cubic Fr2NaMoI6 (Fm-3m)
functional: r²SCAN+U+rVV10
average net Bader charge per Fr atom: 0.85 e
average net Bader charge per Na atom: 0.87 e
average net Bader charge per Mo atom: 1.29 e
average net Bader charge per I atom: -0.64 e

tetragonal Li4UO5 (I4/m)
functional: r2SCAN meta-GGA
K/μ: 1.58
compressional wave velocity: 5.29 km s⁻¹
shear sound velocity: 3.10 km s⁻¹
average speed of sound: 3.43 km s⁻¹
characteristic Debye temperature Θ: 476 K
κ_min: 1.4 W m⁻¹ K⁻¹

triclinic HgAlCl4 (P-1)
functional: r²SCAN+SOC
r²SCAN bandgap including SOC: 3.15 eV

orthorhombic Y2NiGe6 (Amm2)
functional: r2SCAN meta-GGA
spectral width of the hyperbolic regime: 0.00 eV
mean imaginary dielectric constant ε₂ due to interband transitions at wavelengths of 800 to 2500 nm: 39